{"formula": "cubic elemental antimony", "sg": "Fm-3m, #225", "xc": "CHGNet 0.3.0 (machine-learned potential)", "elastic constant C11 [GPa]": 11.74, "elastic constant C12 [GPa]": 23.70, "elastic constant C44 [GPa]": -3.00}
{"formula": "InAl5", "sg": "P2/m", "xc": "PBE", "shortest distance from In to its first shell of neighbours [Å]": 2.968, "longest distance from In to its first shell of neighbours [Å]": 3.066}